DFT results

Crystal & Space group & Case & Method & Remark & Substitution energy [eV] \\
\hline
La10Ge3As3 & P-62m & Si substituting for Ge, 1 in 6 & DFT (PBEsol) & - & 0.4 \\
Nb$_3$S$_4$ & P6$_3$/m, hexagonal & silver substitutional on niobium, substitution level 1/12 & r2SCAN meta-GGA & - & 3.1 \\
HfNbSn$_2$S$_8$ & P3m1, trigonal & bismuth substitutional on tin (site 2 of 2), substitution level 1/6 & PET-OMat-S (machine-learned potential) & doubtful: it includes the strain energy of another functional's geometry & 1.4 \\
wurtz-stannite Cu$_2$CdSiS$_4$ & - & germanium substitutional on cadmium, substitution level 1/4 & r2SCAN meta-GGA & - & 1.8 \\
Y$_2$GeO$_5$ & C2/c, monoclinic & phosphorus substitutional on germanium, substitution level 1/4 & r2SCAN+rVV10 & - & 0.3 \\
Ga$_2$AlB$_2$P$_5$ & Cm, monoclinic & tin substitutional on gallium (site 2 of 2), substitution level 1/10 & r2SCAN+SOC & doubtful: it includes the strain energy of another functional's geometry & 2.2 \\
MgZn$_3$SSe$_3$ & Cm, monoclinic & gold substitutional on magnesium, substitution level 1/4 & r2SCAN+rVV10 & - & 4.1 \\
ZrGe & Pnma, orthorhombic & gallium substitutional on germanium, substitution level 1/16 & PET-OMat-S (machine-learned potential) & - & 0.1 \\
Ca5ZnO6 & C2/m & Ga substituting for Zn, 1 in 4 & r2SCAN meta-GGA & - & 1.3 \\
SrCuInS3 & Cmcm & Br substituting for S (5-fold site), 1 in 18 & PET-MAD-S 1.6+D3(BJ) (machine-learned potential) & - & 0.0 \\
SrRuCoAs$_2$ & I$\bar{4}$m2, tetragonal & barium substitutional on strontium, substitution level 1/5 & r2SCAN meta-GGA & - & -0.1 \\
V2Mn3CoSi2 & R3m & Pt substituting for Co, 1 in 4 & r2SCAN meta-GGA & - & 0.4 \\
VGa$_3$ & I4/mmm, tetragonal & mercury substitutional on gallium (site 2 of 2), substitution level 1/27 & r2SCAN meta-GGA & - & 1.2 \\
ScHfPd$_6$ & P6$_3$/mmc, hexagonal & yttrium substitutional on scandium, substitution level 1/4 & HSE06 hybrid DFT & doubtful: it includes the strain energy of another functional's geometry & 0.0 \\
YSb$_4$Te$_7$ & P$\bar{3}$m1, trigonal & niobium substitutional on antimony (6-fold site), substitution level 1/12 & r2SCAN+D3(BJ) & doubtful: it includes the strain energy of another functional's geometry & 0.3 \\
InSb-IV & Cmcm, orthorhombic & sulfur substitutional on antimony (6-fold site), substitution level 1/12 & PET-OMAD-S (machine-learned potential) & - & -0.7 \\
Sr$_3$Mn$_2$FeO$_9$ & P3m1, trigonal & sodium substitutional on strontium (site 2 of 3), substitution level 1/9 & r2SCAN meta-GGA & - & 4.7 \\
Sr5As3 & P63/mcm & Si substituting for As, 1 in 12 & BEEF-vdW & doubtful: it includes the strain energy of another functional's geometry & 1.9 \\
Ta$_2$MoAlN$_2$ & P2$_1$/m, monoclinic & zirconium substitutional on tantalum (site 1 of 2), substitution level 1/8 & HSE06 hybrid DFT & - & -1.5 \\
MnRhBi$_3$ & C2/m, monoclinic & rhenium substitutional on manganese (10-fold site), substitution level 1/6 & AM05 & doubtful: it includes the strain energy of another functional's geometry & 1.9 \\
GaAl$_4$P$_2$As$_3$ & Cm, monoclinic & zinc substitutional on aluminum (site 3 of 4), substitution level 1/12 & PET-MAD-S 1.6+D3(BJ) (machine-learned potential) & - & 0.9 \\
MgZrNb2O8 & P2 & V substituting for Zr, 1 in 4 & HSE06 hybrid DFT & - & 3.4 \\
TiV$_2$ & Fd$\bar{3}$m, cubic & niobium substitutional on titanium, substitution level 1/8 & DFT (PBEsol) & - & -0.5 \\
BeAg2SnSe4 & I-42m & Zn substituting for Be, 1 in 4 & HSE06 hybrid DFT & doubtful: it includes the strain energy of another functional's geometry & 0.0 \\